Simulation summary

compound; case; theory; remark; zero-point energy correction to the reaction energy, from separated reactants to product [eV]
Si(100)-(2×1):F with one F on each dimer atom; "etch step F2(g) → F (on a further Si and a further Si) + F (on a further Si), with the surface's Si-Si parted (the first reaction of F2 near the Si-Si back bond of (*Si)SiF3; once the site has reacted with 2 F2; Ge in place of one of the site's Si neighbours), 1.18 nm² cell"; r²SCAN+rVV10; a ligand bridges two atoms, which the equation doesn't show; 0.06